Simulation summary

We ran HSE06 on r2SCAN geometries on an O atom (neighbours Zn at 1.90 Å (which has 4 O), Zn at 1.99 Å (5 O), In at 2.03 Å (4 O); 3.15 Å from the defect) at an O vacancy holding one H (charge +1; as H on metal; the missing O was bonded to 1 In and 2 Zn; nearest metals Zn at 1.8 Å, Zn at 1.9 Å, In at 2.4 Å, In at 3.4 Å and Zn at 3.5 Å) in amorphous In-Zn oxide (In:Zn = 1:1) (remark: such values missed their lab check; a learned potential made the glass) and found that its quadrupole coupling C_Q of ¹⁷O is -3.60 MHz and its field-gradient asymmetry η is 0.75.
We ran r2SCAN meta-GGA on an O atom (bonded to 3 In and 1 Zn; 2.56 Å from the defect) at an O vacancy (charge +2; the missing O was bonded to 2 In and 1 Zn; nearest metals Zn at 2.1 Å, In at 2.5 Å, In at 2.5 Å, Zn at 2.6 Å and In at 3.4 Å) in amorphous oxide of In and Zn in the atomic ratio 5:1 (remark: such values missed their lab check; a learned potential made the glass; the sign means little, as η is near 1) and found that its quadrupole coupling C_Q of ¹⁷O is 1.20 MHz and its field-gradient asymmetry η is 0.94.